Computed values

Formula & Symmetry & System & Theory & Minimum C-Al distance [Å] & Minimum C-Pt distance [Å] & C offset from the closest perfect-lattice Pt position (a vacancy) [Å] & C displacement from the center of the nearest Al vacancy [Å] \\
\hline
PtAl2 (platinum dialuminide) & Fm-3m, No. 225 & C trapped at a vacancy of Al, C coordinated by 4 Al and 1 Pt, host Pt displaced from the lattice sites & DFT (r2SCAN) & 2.06 & 2.15 & 0.77 & 3.1 \\